First-principles data

With hybrid DFT (HSE06), we obtain for Ta$_5$WMo$_6$ in Immm, no. 71 a calculated E$_{gap}$ of 0.00 eV. Calculations on Ti$_3$NiGe$_2$Si$_2$ in Pmm2, no. 25 with WC yield a calculated E$_{gap}$ of 0.00 eV. With DFT (r2SCAN), we obtain for In$_3$Al$_2$N$_4$As in Imm2, no. 44 (-0.8% (001) biaxial strain) a calculated E$_{gap}$ of 0.00 eV. Calculations on PtAgCu$_2$ in P2/m, no. 10 with optB86b-vdW yield a calculated E$_{gap}$ of 0.00 eV.